Calculated properties

Q: What does r2SCAN+rVV10 give for the band of the Si-H stretch of SiH bonded to three Si (2 modes per cell) at the reacting site before the step H* + H* → H2(g) (at two bonded surface atoms (Si-H and Si-H)) on (110)-oriented Si with H surface termination (computational cell 1.3 nm² in area) (remark: not checked against measurements; this method's intensities are noisy on Si and Ge, and weak ones by twofold or more)?
A: The out-of-plane IR intensity per cell is 21 km/mol.

Task: estimate the r2SCAN+rVV10 result for the band of the antisymmetric C-H stretch of CH3 bonded to Si (4 modes per cell) at the reacting site after the step O-H* + SiMe3(NMe2) → O-SiMe2(NMe2)* + CH4 on amorphous SiO2 with 4.1 OH per nm² (1.5 nm² cell) (remark: not checked against measurements; one small patch, and a learned potential made the glass; noisy force constants; the product may have lower forms).
Answer: out-of-plane IR intensity per cell 8.6 km/mol